Calculated properties

compound & symmetry & case & functional & remark & result \\
\hline
the reaction CF2O* → CF2* + O* on Rh(100) & - & - & harmonic transition-state theory on RPBE//rev-vdW-DF2 & - & log10 k$_{b}$ (s⁻¹ per site, unit coverages) at 300 °C 3.8; log10 of the reaction probability per incident gas molecule at 300 °C -13.1 \\
HZO (HfZrO$_{4}$) & Pc, No. 7 & (Al$_{Zr}$ + Al$_{Zr}$) complex, polar orthorhombic phase, Hf and Zr in alternate (001) planes, charge -1, spin 1/2, about C1 symmetry, nucleus: Hf with 7 O at 2.06 to 2.33 Å, 3.48 Å from the atom with the most spin & hybrid DFT (HSE06) & this charge is never the stable one & integrated spin magnetization in the atom's Voronoi volume -0.001 electrons; integrated d spin density inside the atomic PAW sphere -0.001 electrons \\
tungsten disilicide (WSi$_{2}$) & I4/mmm, No. 139 & V_W–P complex, P with 7 Si and 1 W neighbors, incl. vacancy formation, μ_P from PH$_{3}$ with H$_{2}$ released, μ_W from pure W & PBEsol on rescaled r2SCAN geometries & not checked against measurements; vacancy energies converge slowly with the cell's size in this crystal & solution energy without ZPE correction 4.74 eV; zero-point-corrected dissolution energy (zero-point term from r²SCAN) 4.56 eV \\
shorted MIM capacitor with a wurtzite Zn$_{0.67}$Mg$_{0.33}$O(0001) dielectric and Pd(111) electrodes & - & single-domain film of 8 cation layers, minority cations ordered in zigzag chains, sharp interfaces, fcc Pd electrodes strained to the film lattice & LDA on r2SCAN+rVV10 geometries & the same calculation in r2SCAN+rVV10 missed its lab check; sensitive to spin; includes any change in the interface's bonding & ferroelectric modulation of the electron barrier height (polarisation away from minus towards the electrode) -0.19 eV \\